Computed values

r2SCAN meta-GGA gives ordered FeNi6In0.5Ga0.5 in I4/mmm a net moment of 0.78 μB/atom.

r2SCAN-L predicts that MgVO3 in R-3 (magnetic ordering: ferromagnetic) has a net moment of 0.20 μB/atom.

r2SCAN meta-GGA gives tetragonal Sr2NiWO6 (under uniaxial strain of +2% in the [001] direction) a net moment of 0.20 μB/atom.

r2SCAN meta-GGA predicts that VFeAs2 in Pmc2_1 (↑↓↑↓ spin order) has a net moment of 0.00 μB/atom.

HSEsol gives VTe2 in P-6m2 (at the lattice parameters of MoTe2) a net moment of 0.33 μB/atom.

HSE06+D3(BJ) gives VF4 in P2_1/c (magnetic ordering: ferromagnetic) a net moment of 0.20 μB/atom.

rev-vdW-DF2 gives Fe7Co3PdNi3 in P4mm a net moment of 1.81 μB/atom.

r2SCAN meta-GGA predicts that TiTaMoCo in Imm2 has a net moment of 0.35 μB/atom.

DFT (PBEsol) predicts that MnAl2Ge in Cmcm (ferromagnetic (001) sheets with alternating magnetization) has a net moment of 0.00 μB/atom.

DFT (PBEsol) gives Fe3Co3Pt2 in Fmmm (-1.5% biaxial strain in the (010) plane) a net moment of 1.68 μB/atom.

DFT (PBEsol) gives TiCo5 in F-43m (remark: doubtful) a net moment of 1.07 μB/atom.

DFT-LDA gives MnPtCuAl in F-43m (FM configuration) a net moment of 0.86 μB/atom.

DFT (PBEsol) predicts that Y4FeZn3 in P4/mmm has a net moment of 0.12 μB/atom.

r2SCAN meta-GGA predicts that L12 Fe3Ga has a net moment of 1.81 μB/atom.

r2SCAN meta-GGA gives Li2BaCrO4 in I-42m a net moment of 0.25 μB/atom.

OFR2 predicts that Fe3Al2 in Fdd2 (under biaxial strain of -2.4% in the (010) plane) has a net moment of 1.24 μB/atom.